Calculated properties

Within HSE06, Cd2OSe (I-42d, #122) is found to have a cell volume per atom of 22 Å^3/atom. Within HSE06+D3, Cu2SnSe2S (Cmc21, #36) is found to have a cell volume per atom of 21 Å^3/atom. PtAlO2 (R-3m) was studied in r2SCAN, where its cell volume per atom equals 10 Å^3/atom. Within r2SCAN, Sm3TaO7 (C2221) is found to have a cell volume per atom of 14 Å^3/atom. Gd3YMo6O24 (P1, #1) was studied in r2SCAN, where its cell volume per atom equals 14 Å^3/atom. Within HSE06, AuSeO3 (P-1) is found to have a cell volume per atom of 19 Å^3/atom. L12 TiAl3 (Pm-3m) was studied in r2SCAN+rVV10, where its cell volume per atom equals 15 Å^3/atom. Within r2SCAN+rVV10, BiGa2Se4 (P4/nnc, #126) is found to have a cell volume per atom of 27 Å^3/atom.